r²SCAN gives CaGa$_2$ in Imma a cell volume per atom of 20.9 Å^3/atom.